Calculated properties

When LaSi2NbO8 (space group I-4m2) is calculated with DFT (LDA), the elastic modulus C44 is 59.41 GPa, the Poisson's ratio (Hill) is 0.341, the polycrystalline longitudinal sound velocity is 7.686 km/s, the transverse acoustic velocity v_T in polycrystalline form is 3.773 km/s and the Θ_D (elastic) is 558.9 K.